{"formula": "Ag1 B1 Cu1 Ga1 O4", "sg": "No. 82", "xc": "PBEsol+D3(BJ)", "remark": "doubtful: it includes the strain energy of another functional's geometry", "E_mix (ref. Ag2GaBO4 and Cu2GaBO4, both I-4) [meV atom⁻¹]": -3.050}